spinel Sc2ZnO4 by DFT-r2SCAN => crystal density 4.38 g/cc, E_compound − E_competing phases 41 meV atom⁻¹, cohesive energy 6.17 eV per atom
Hf3Mo (space group R-3m) by DFT-r2SCAN => current spin polarisation (positive for majority spin) 0.00 %, ω_p,min over all directions 5.38 eV, intraband plasma frequency maximised over crystal directions 6.25 eV, ρ_0λ 6.7 10⁻¹⁶ Ω m², resistivity–mean free path product along the most favorable axis 5.6 10⁻¹⁶ Ω m², ρλ along the worst axis 7.5 10⁻¹⁶ Ω m²